Simulation summary

Compound	System	Functional	Remark	Result
oxidation of the Si-Si linkage in SiF₃-SiH₃ (a molecular model of silicon) in aqueous media with H₂O₂ as the oxidant	stepwise oxidation mechanism, 3 additional explicit waters, etchant concentration 1 mol/L	ωB97M-V/SMD//B3LYP-D4	this method missed its lab check	ΔG‡(25 °C, largest rise from reactants or any earlier minimum) 63.0 kJ mol⁻¹; log10 of the Eyring rate constant per bond (s⁻¹) at 25 °C and 1 M etchant 1.8; per-bond log_10(k_TST/L mol⁻¹ s⁻¹) at 25 °C in the dilute limit 1.8
Si–Si bond scission by H₂F₃⁻ in water for the silicon model cluster Si(SiH₃)(OH)₂–SiH₃	plus 3 explicit H2O, etchant conc. 1 M, proceeding associatively	PBE0-D3(BJ)/SMD//B3LYP-D4	this method missed its lab check	ΔG‡(25 °C, largest rise from reactants or any earlier minimum) 54.1 kJ mol⁻¹; log10 of the Eyring rate constant per bond (s⁻¹) at 25 °C and 1 M etchant 3.3
the aqueous cleavage of the Ga-O bond of GaF2(H2O)-OGa(OH)2(H2O) (a cluster model of Ga2O3) by water	3 further explicit waters, in pure water, hydrolysis	ωB97M-V/C-PCM//B3LYP-D4	this method missed its lab check; the metal has fewer neighbors than in many solids, so may react far more easily than its film; the metal may hold too few waters; ωB97M-V's barriers on metals are below measured ones; forms with a further bridge, which can be much lower, were left out	ΔG‡(25 °C, largest rise from reactants or any earlier minimum) 41.4 kJ mol⁻¹; lg(k/s⁻¹) per bond from Eyring theory in pure H2O at 25 °C 5.5
the aqueous cleavage of the Si-N bond of Si(NH2)(OH)2-NHSiH3 (a cluster model of silicon nitride) by F⁻	3 further explicit waters, etchant at 1 mol/L, an alternative to the lowest path found, associative path	ωB97M-V/SMD//B3LYP-D4	this method missed its lab check; ωB97M-V's Si-N barriers are far below those from measured etch rates	ΔG‡(25 °C, largest rise from reactants or any earlier minimum) 75.4 kJ mol⁻¹
aqueous-phase scission of the silicon–nitrogen bond in Si(CH₃)₂(NH₂)-NHSiH₃ (a molecular model for SiCN) by HF	plus 3 explicit H2O, etchant conc. 1 M, proceeding associatively	r2SCAN-D4/SMD//B3LYP-D4	this method missed its lab check; probably overstates the barrier, as another protonated group would leave first; ωB97M-V's Si-N barriers are far below those from measured etch rates	ΔG‡(25 °C, largest rise from reactants or any earlier minimum) 46.1 kJ mol⁻¹; log10 of the Eyring rate constant per bond (s⁻¹) at 25 °C and 1 M etchant 4.7
Si–N bond-breaking reaction between HF and Si(NH₂)(OH)₂-NHSiH₃ (silicon nitride in the cluster approximation) under aqueous conditions	plus 3 explicit H2O, etchant conc. 1 M, proceeding associatively	r2SCAN-D4/SMD//B3LYP-D4	this method missed its lab check; probably overstates the barrier, as another protonated group would leave first; ωB97M-V's Si-N barriers are far below those from measured etch rates	ΔG‡(25 °C, largest rise from reactants or any earlier minimum) 45.2 kJ mol⁻¹; log10 of the Eyring rate constant per bond (s⁻¹) at 25 °C and 1 M etchant 4.9
water attack on cluster-modeled SiGe (Ge(OH)₂F-SiH₃) with Ge-Si bond rupture in aqueous solution	associative pathway in pure water, 3 extra explicit H2O	ωB97M-V/C-PCM//B3LYP-D4	this method missed its lab check; ωB97M-V's barriers for Ge and SiGe are far above those from measured etch rates	ΔG‡(25 °C, largest rise from reactants or any earlier minimum) 200.5 kJ mol⁻¹; lg(k/s⁻¹) per bond from Eyring theory in pure H2O at 25 °C -22.3
Ge-H scission by HF (aq., GeH(SiH₃)F-H cluster for SiGe)	3 additional explicit H₂O, etchant at 1 mol L⁻¹, alternative pathway (direct, no adduct) rather than the lowest found	ωB97M-V/C-PCM//B3LYP-D4	this method missed its lab check; ωB97M-V's barriers for Ge and SiGe are far above those from measured etch rates	ΔG‡(25 °C, largest rise from reactants or any earlier minimum) 131.1 kJ mol⁻¹
the aqueous cleavage of the Si-N bond of Si(NH2)2(OH)-NH2 (a cluster model of silicon nitride) by HF with H3O⁺	3 further explicit waters, etchant at 1 mol/L, its parts already together, an alternative to the lowest path found, associative path	ωB97M-V/C-PCM//B3LYP-D4	this method missed its lab check; ωB97M-V's Si-N barriers are far below those from measured etch rates	ΔG‡(25 °C, largest rise from reactants or any earlier minimum) 63.1 kJ mol⁻¹
oxidative attack of aqueous HO₂⁻ on the Ge–Si bond of the Ge(GeH₃)₂(OH)–SiH₃ cluster model of SiGe	stepwise oxidation mechanism, 3 additional explicit waters, etchant concentration 1 mol/L	PBE0-D3(BJ)/SMD//B3LYP-D4	this method missed its lab check; a lower path may exist; ωB97M-V's barriers for Ge and SiGe are far above those from measured etch rates	ΔG‡(25 °C, largest rise from reactants or any earlier minimum) 27.8 kJ mol⁻¹; log10 of the Eyring rate constant per bond (s⁻¹) at 25 °C and 1 M etchant 7.9
aqueous cleavage of the Si-N bond of Si(OH)2-NH in the ring Si(OH)2NH(SiH2NH) (a cluster model of silicon nitride) by HF with H3O⁺	1 M pre-complexed etchant, +3 explicit H2O, associative route	ωB97M-V/C-PCM//B3LYP-D4	this method missed its lab check; ωB97M-V's Si-N barriers are far below those from measured etch rates	Gibbs free energy barrier at 25 °C (largest rise from the reactants or any preceding minimum, including off-path minima) 3.2 kJ mol⁻¹; base-10 logarithm of the per-bond Eyring rate in s⁻¹ at 25 °C and a pre-associated etchant concentration of 1 mol L⁻¹ 12.2
the aqueous cleavage of the Si-O bond of Si(OH)F2-OSiH3 (a cluster model of SiO2) by water (helped by NH3)	3 further explicit waters, etchant at 1 mol/L, an alternative to the lowest path found, associative path	PBE0-D3(BJ)/SMD//B3LYP-D4	this method missed its lab check	ΔG‡(25 °C, largest rise from reactants or any earlier minimum) 61.6 kJ mol⁻¹
Al-F cleavage by HF(aq) in AlF₂(H₂O)₃-F	3 additional explicit waters, etchant concentration 1 mol/L, via initial coordination of the entering group to the metal	ωB97M-V/C-PCM//B3LYP-D4	this method missed its lab check; ωB97M-V's barriers on metals are below measured ones	ΔG‡(25 °C, largest rise from reactants or any earlier minimum) 26.9 kJ mol⁻¹; log10 of the Eyring rate constant per bond (s⁻¹) at 25 °C and 1 M etchant 8.1
the aqueous cleavage of the Si-O bond of Si(CH3)(OH)2-OSi(OH)3 (a cluster model of a low-k organosilicate) by acid hydrolysis with H3O⁺	3 further explicit waters, etchant at 1 mol/L, associative path	ωB97M-V/C-PCM//B3LYP-D4	this method missed its lab check; probably too high, as the hydronium must stay beside the bond	ΔG‡(25 °C, largest rise from reactants or any earlier minimum) 98.8 kJ mol⁻¹; log10 of the Eyring rate constant per bond (s⁻¹) at 25 °C and 1 M etchant -4.5
aqueous-phase scission of the germanium–oxygen bond in GeH₂(SiH₃)-OH (a molecular model for SiGe) by H₃PO₄	extra explicit waters: 3, etchant: 1 M, mechanism: associative, path: alternative to the lowest found	PBE0-D3(BJ)/SMD//B3LYP-D4	this method missed its lab check; rough, as a constrained structure stands in for a saddle	ΔG‡(25 °C, largest rise from reactants or any earlier minimum) 55.2 kJ mol⁻¹
F⁻-mediated splitting of Si(OH)₃-OSi(OH)₃ (SiO₂ model cluster) at its Si–O bond under aqueous conditions	plus 6 explicit H2O, etchant conc. 1 M, proceeding associatively	LC-ωPBE-D3(BJ)/SMD//B3LYP-D4	this method missed its lab check	ΔG‡(25 °C, largest rise from reactants or any earlier minimum) 60.4 kJ mol⁻¹; log10 of the Eyring rate constant per bond (s⁻¹) at 25 °C and 1 M etchant 2.2
the aqueous cleavage of the Si-N bond of Si(OSiH3)2(NH2)-NHSiH3 (a cluster model of silicon oxynitride) by acid hydrolysis with H3O⁺	3 further explicit waters, etchant at 1 mol/L, associative path	LC-ωPBE-D3(BJ)/SMD//B3LYP-D4	this method missed its lab check; ωB97M-V's Si-N barriers are far below those from measured etch rates	ΔG‡(25 °C, largest rise from reactants or any earlier minimum) 26.2 kJ mol⁻¹; log10 of the Eyring rate constant per bond (s⁻¹) at 25 °C and 1 M etchant 8.2
reaction in water in which HF, acting with H₃PO₄, cleaves the Si–O bond of a Si(OH)₂F-OSi(OH)₃ cluster used to model SiO₂	1 M pre-complexed etchant, +3 explicit H2O, associative route	LC-ωPBE-D3(BJ)/SMD//B3LYP-D4	this method missed its lab check	ΔG‡(25 °C, largest rise from reactants or any earlier minimum) 47.9 kJ mol⁻¹; base-10 logarithm of the per-bond Eyring rate in s⁻¹ at 25 °C and a pre-associated etchant concentration of 1 mol L⁻¹ 4.4
the aqueous cleavage of the In-N bond of [In(OH)3-NH2]⁻ (a cluster model of InN in an alkali) by H2O2 (keeping its O-O bond)	3 further explicit waters, etchant at 1 mol/L, a path on which the metal first binds the new group	ωB97M-V/SMD//B3LYP-D4	this method missed its lab check; the metal has fewer neighbors than in many solids, so may react far more easily than its film; the metal may hold too few waters; ωB97M-V's barriers on metals are below measured ones	ΔG‡(25 °C, largest rise from reactants or any earlier minimum) 34.8 kJ mol⁻¹; log10 of the Eyring rate constant per bond (s⁻¹) at 25 °C and 1 M etchant 6.7
Si-C bond-breaking step in wet etching of low-k SiCOH (modeled by the SiF₃-CH₃ cluster) by aqueous OH⁻	extra explicit waters: 6, etchant: 1 M, mechanism: associative, path: alternative to the lowest found	ωB97M-V/SMD//B3LYP-D4	this method missed its lab check	ΔG‡(25 °C, largest rise from reactants or any earlier minimum) 145.0 kJ mol⁻¹
the aqueous cleavage of the Si-O bond of Si(OSiH3)2(SiH3)-OSiH3 (a cluster model of silicon's native oxide) by water	3 further explicit waters, in pure water, associative path	ωB97M-V/C-PCM//B3LYP-D4	this method missed its lab check	ΔG‡(25 °C, largest rise from reactants or any earlier minimum) 107.4 kJ mol⁻¹; lg(k/s⁻¹) per bond from Eyring theory in pure H2O at 25 °C -6.0
the aqueous cleavage of the Si-O bond of SiF3-OSi(OH)2F (a cluster model of SiO2) by H3PO4	3 further explicit waters, etchant at 1 mol/L, an alternative to the lowest path found, associative path	PBE0-D3(BJ)/SMD//B3LYP-D4	this method missed its lab check	ΔG‡(25 °C, largest rise from reactants or any earlier minimum) 49.1 kJ mol⁻¹
Ge-Ge bond oxidation by aqueous H₂O₂ in wet etching of germanium (modeled as a GeH₂F-GeH₃ cluster)	stepwise oxidation mechanism, 3 additional explicit waters, etchant concentration 1 mol/L	r2SCAN-D4/SMD//B3LYP-D4	this method missed its lab check; ωB97M-V's barriers for Ge and SiGe are far above those from measured etch rates	ΔG‡(25 °C, largest rise from reactants or any earlier minimum) 81.8 kJ mol⁻¹; log10 of the Eyring rate constant per bond (s⁻¹) at 25 °C and 1 M etchant -1.5
aqueous-phase reaction of H2O with Si(SiH₃)₂(OH)-SiH₃ (Si cluster model) that breaks the Si-Si bond	no further explicit waters, etchant at 1 mol/L, direct path with no adduct	r2SCAN-D4/SMD//B3LYP-D4	this method missed its lab check	ΔG‡(25 °C, largest rise from reactants or any earlier minimum) 149.1 kJ mol⁻¹; lg(k/s⁻¹) per bond from Eyring theory in pure H2O at 25 °C -13.3
aqueous In-O scission with HF₂⁻ as the etching species (In(OH)₂(H₂O)-OIn(OH)₂(H₂O) cluster for In₂O₃)	3 additional explicit waters, etchant concentration 1 mol/L, via initial coordination of the entering group to the metal	LC-ωPBE-D3(BJ)/SMD//B3LYP-D4	this method missed its lab check; the metal has fewer neighbors than in many solids, so may react far more easily than its film; the metal may hold too few waters; ωB97M-V's barriers on metals are below measured ones; forms with a further bridge, which can be much lower, were left out	ΔG‡(25 °C, largest rise from reactants or any earlier minimum) 29.7 kJ mol⁻¹; log10 of the Eyring rate constant per bond (s⁻¹) at 25 °C and 1 M etchant 7.6
aqueous cleavage of the Si-N bond of Si(NH2)-NH at a corner of the cage Si4(NH)6, whose other corners bear H (a cluster model of silicon nitride) by water	associative pathway in pure water, 3 extra explicit H2O	ωB97M-V/SMD//B3LYP-D4	this method missed its lab check; ωB97M-V's Si-N barriers are far below those from measured etch rates	ΔG‡(25 °C, largest rise from reactants or any earlier minimum) 78.0 kJ mol⁻¹; lg(k/s⁻¹) per bond from Eyring theory in pure H2O at 25 °C -0.9
aqueous-phase scission of the silicon–nitrogen bond in Si(OH)₃-NHBH₂ (a molecular model for SiBN) by HF	plus 3 explicit H2O, etchant conc. 1 M, proceeding associatively	r2SCAN-D4/SMD//B3LYP-D4	this method missed its lab check; ωB97M-V's Si-N barriers are far below those from measured etch rates	ΔG‡(25 °C, largest rise from reactants or any earlier minimum) 60.4 kJ mol⁻¹; log10 of the Eyring rate constant per bond (s⁻¹) at 25 °C and 1 M etchant 2.2
aqueous cleavage of the Si-N bond of SiCl(OH)2-NHSiH3 (a cluster model of nitride with leftover Cl) by OH⁻	plus 3 explicit H2O, etchant conc. 1 M, proceeding associatively	r2SCAN-D4/SMD//B3LYP-D4	this method missed its lab check; a lower path may exist; ωB97M-V's Si-N barriers are far below those from measured etch rates	ΔG‡(25 °C, largest rise from reactants or any earlier minimum) 62.5 kJ mol⁻¹; log10 of the Eyring rate constant per bond (s⁻¹) at 25 °C and 1 M etchant 1.8
Si–Si bond scission by HF₂⁻ in water for the silicon model cluster Si(SiH₃)(OH)F–SiH₃	extra explicit waters: 3, etchant: 1 M, mechanism: associative, path: alternative to the lowest found	r2SCAN-D4/SMD//B3LYP-D4	this method missed its lab check	ΔG‡(25 °C, largest rise from reactants or any earlier minimum) 56.9 kJ mol⁻¹
the aqueous cleavage of the Si-N bond of SiF2-NH in the ring SiF2NH(SiH2NH)2 (a cluster model of silicon nitride) by F⁻	3 further explicit waters, etchant at 1 mol/L, associative path	r2SCAN-D4/SMD//B3LYP-D4	this method missed its lab check; ωB97M-V's Si-N barriers are far below those from measured etch rates	ΔG‡(25 °C, largest rise from reactants or any earlier minimum) 70.5 kJ mol⁻¹; log10 of the Eyring rate constant per bond (s⁻¹) at 25 °C and 1 M etchant 0.4
neutral hydrolysis of the Si–N bond in SiH₂(NH₂)-NHSiH₃ (a cluster model of H-rich nitride or polysilazane) in aqueous solution	associative pathway in pure water, 3 extra explicit H2O	ωB97M-V/C-PCM//B3LYP-D4	this method missed its lab check; ωB97M-V's Si-N barriers are far below those from measured etch rates	ΔG‡(25 °C, largest rise from reactants or any earlier minimum) 84.2 kJ mol⁻¹; lg(k/s⁻¹) per bond from Eyring theory in pure H2O at 25 °C -2.0
Al–Sb oxidation by H₂O₂(aq) in AlSb modeled as the Al(OH)₂(H₂O)-SbH₂ cluster	stepwise oxidation mechanism, 3 additional explicit waters, etchant concentration 1 mol/L	LC-ωPBE-D3(BJ)/SMD//B3LYP-D4	this method missed its lab check; the metal has fewer neighbors than in many solids, so may react far more easily than its film; the metal may hold too few waters; ωB97M-V's barriers on metals are below measured ones	ΔG‡(25 °C, largest rise from reactants or any earlier minimum) 65.8 kJ mol⁻¹; log10 of the Eyring rate constant per bond (s⁻¹) at 25 °C and 1 M etchant 1.3